## disordered RuO2 layer on Ru(0001), with 3.8 OH per nm² (a model of ruthenium's native oxide), reaction Ru(tmm)(CO)3 → Ru(tmm)(CO)2* + CO (Ru(tmm)(CO)3 = tricarbonyl(trimethylenemethane)ruthenium), 1.57 nm² cell
r2SCAN+rVV10 results
remark: one patch of a glass that a learned potential made; other bonds change too
Ru–O separation at the saddle point for the bond that forms: 2.53 Å
dTS(Ru–C) of the bond cleaved in the reaction: 1.92 Å
lower limit on the imaginary-mode wavenumber at the TS: 55 1/cm